1. ordered RhCd0.5Hg1.5 in #65, uniaxially strained by -1.5% along [010]: PET-OMat-S (machine-learned potential) strain energy 0.830 meV atom⁻¹, uniaxial normal stress (compression negative) -0.952 GPa
2. AlB4N5 in #82, under biaxial strain of +1.5% in the (001) plane: GFN1-xTB (tight binding) strain energy 5.371 meV atom⁻¹, average in-plane stress (tensile positive) 8.159 GPa
3. barium nickel oxide BaNiO2 in #63, [001], [010] shear strain component = +1.2%: DFT-PBEsol strain energy 0.148 meV atom⁻¹, shearing stress 0.259 GPa
4. Hg2ZnSeTe2 in Imm2, -3.6% uniaxial strain along [100]: DFT-r2SCAN strain energy 6.240 meV atom⁻¹, uniaxial normal stress (compression negative) -1.808 GPa
5. sodium lutetium ruthenium hydride NaLuRuH6 in #216, [110], [001] shear strain component = +2.25%: mBEEF strain energy 0.444 meV atom⁻¹, shearing stress 1.136 GPa
6. SnC in P42/mnm, +1% uniaxial strain along [001]: DFT-PBEsol strain energy 1.242 meV atom⁻¹, uniaxial normal stress (compression negative) 2.373 GPa
7. Mg2SnPbS2Se2 in Cm, +2% uniaxial strain along [001], other dimensions held: DFT-PBEsol strain energy 2.301 meV atom⁻¹, uniaxial normal stress (compression negative) 1.603 GPa
8. Ti2Na2RbCsO6 in #38, +3.6% [100] uniaxial strain, lateral dimensions fixed: DFT-r2SCAN strain energy 13.11 meV atom⁻¹, uniaxial normal stress (compression negative) 7.406 GPa
9. strontium zirconium oxide in #62, [010], [100] shear strain component = +2.25%: rigid-ion Morse (force field) strain energy 1.768 meV atom⁻¹, shearing stress 1.795 GPa
10. gallium orthoniobate in #12, ε_biax = +4.5% in the (010) plane, all other strains zero: r²SCAN+rVV10 strain energy 57.71 meV atom⁻¹, average in-plane stress (tensile positive) 14.43 GPa
11. lanthanum indium oxide in #194, under biaxial strain of +1.2% in the (0001) plane: DFT-PBEsol strain energy 2.376 meV atom⁻¹, average in-plane stress (tensile positive) 2.158 GPa
12. thallium gold iodide TlAuI2 in #12, uniaxially strained by +0.5% along [001]: DFT-PBEsol strain energy 0.033 meV atom⁻¹, uniaxial normal stress (compression negative) 0.058 GPa